First-principles data

Mg3SeS2 in Cc, at 300 K
functional: r2SCAN
median free path (heat carriers): 100 nm
median speed (heat carriers): 3.0 km/s
median lifetime (heat carriers): 32 ps

CuAsO4 in C2/m, at 600 K
functional: r²SCAN+rVV10
median free path (heat carriers): 22 nm
median speed (heat carriers): 4.6 km/s
median lifetime (heat carriers): 4.4 ps

Ba2I6Sr in P-62m, No. 189, T = 300 K
functional: r²SCAN+rVV10
median free path (heat carriers): 6.1 nm
median speed (heat carriers): 1.4 km/s
median lifetime (heat carriers): 3.5 ps

Ba2ErO6Ru in Fm-3m, No. 225, T = 600 K
functional: r2SCAN
median free path (heat carriers): 8.2 nm
median speed (heat carriers): 2.8 km/s
median lifetime (heat carriers): 4.0 ps

Mg2O3Zn in P-3m1, No. 164, T = 300 K
functional: r2SCAN
median free path (heat carriers): 13 nm
median speed (heat carriers): 4.4 km/s
median lifetime (heat carriers): 3.9 ps

Ge2Se4Si in P2_1/c, No. 14, T = 300 K
functional: r²SCAN+rVV10
median free path (heat carriers): 21 nm
median speed (heat carriers): 1.6 km/s
median lifetime (heat carriers): 11 ps

Fe2TeO6 in P42/mnm, at 600 K
functional: r²SCAN+U
median free path (heat carriers): 26 nm
median speed (heat carriers): 3.9 km/s
median lifetime (heat carriers): 5.4 ps

Ba2MnZrSe5 in Cmc21, at 300 K
functional: r²SCAN+rVV10
median free path (heat carriers): 19 nm
median speed (heat carriers): 1.7 km/s
median lifetime (heat carriers): 9.8 ps